DFT results

Task: estimate the HISS result for a (11-20) film of SrRh2Zn (about 11 Å thick (on the ordered crystal's own axes), with Co for the outermost Rh).
Answer: work function Φ 3.35 eV

Q: What does hybrid DFT (HSE06) give for orthorhombic BaHOBr (Pnma)?
A: The calculated direct band gap is 5.690 eV.

Q: What does vdW-DF-cx give for trigonal Nb$_3$AlC$_2$N$_2$ (P3m1)?
A: The DOS within ~0.4 eV of E$_F$ is 0.499 states/eV per atom.

Q: What does r2SCAN+D3(BJ) give for Mg$_\text{Bi}$ (site 1 of 2) in rhombohedral Bi$_3$Se$_4$ (R$\bar{3}$m) (1/12 substitution)?
A: The DOS within ~0.4 eV of E$_F$ is 0.361 states/eV per atom.

Q: What does DFT-PBEsol give for orthorhombic Mo$_3$Co$_5$ (Cmmm)?
A: The DOS within ~0.4 eV of E$_F$ is 1.041 states/eV per atom, the Hill shear modulus is 125.5 GPa, the Hill Young's modulus E$_H$ is 328.3 GPa, the ω$_{max}$(Γ) of the simulation cell is 272.9 cm^-1, the Poisson's ratio from the Hill-averaged bulk and shear moduli is 0.307 and the isotropic aggregate V$_P$ is 6.656 km/s.

Q: What does hybrid DFT (HSE06) give for Ba2Pt3Zn6 (P-62m)?
A: The DOS within ~0.4 eV of E$_F$ is 0.332 states/eV per atom.

Task: estimate the DFT-PBEsol result for Na$_\text{Pb}$ (site 1 of 4) in trigonal Pb$_4$Sn$_2$Se$_5$Te (P3m1) (1/12 substitution) (remark: doubtful).
Answer: substitutional energy -0.63 eV

Q: What does MACE-MPA-0 (machine-learned potential) give for neutral Cu$_\text{i}$ in 4H-GeC (P6$_3$mc) (32-atom supercell, Ge-rich conditions)?
A: The E$_f$ is 3.90 eV.